DFT results

We ran r2SCAN+rVV10 on antiperovskite Co<sub>3</sub>ZnN and found that its net magnetization is 0.71 μ_B/atom.

When MoSrF<sub>6</sub> (space group C2/m, #12) (+1.5% equibiaxial strain in (100)) is calculated with r²SCAN (remark: doubtful: it relaxed to a cell whose proportions differ from the given one's by over 8%), the net magnetization is 0.25 μ_B/atom.

We ran r2SCAN+rVV10 on V2Co3 (space group I4/mmm) (at 16 GPa) and found that its net magnetization is 0.43 μ_B/atom.

When Ir<sub>2</sub>Ti<sub>2</sub>Eu (space group I4/mmm, #139) is calculated with PBEsol+U, the net magnetization is 1.47 μ_B/atom.

When Al<sub>4</sub>Fe<sub>5</sub>Si (space group P4/mmm, #123) (+3% equibiaxial strain in (110)) is calculated with HSE06 (remark: doubtful: the cell isn't fully relaxed), the net magnetization is 0.79 μ_B/atom.

We ran AM05 on Cu<sub>2</sub>AuNi (space group R3m, #160) and found that its net magnetization is 0.04 μ_B/atom.

We ran PBEsol on Pt<sub>3</sub>PdFe<sub>4</sub> (space group I4/mmm, #139) and found that its net magnetization is 1.62 μ_B/atom.

We ran r²SCAN on Cr3WSb8 (space group P422) (-3.6% biaxial strain in the (110) plane, other dimensions held) and found that its net magnetization is 0.65 μ_B/atom.